{"formula": "SnAg₂Te₃", "sg": "Fdd2, orthorhombic", "xc": "HISS", "theoretical direct band gap [eV]": 0.469, "reciprocal of the direction-averaged inverse hole effective mass [m_e]": 0.167}
{"formula": "Ge₃Si₃N₈", "sg": "P6̄, hexagonal", "case": "Hf substituting for Ge (Hf_{Ge}), substitution level 1/6", "xc": "DFT-r2SCAN", "cell parameter a [angstrom]": 7.908, "cell length c [angstrom]": 3.023, "doped-site bond distance d_avg, averaged over the 4 nearest neighbours [angstrom]": 1.990, "relative change in volume per atom [%]": 2.892}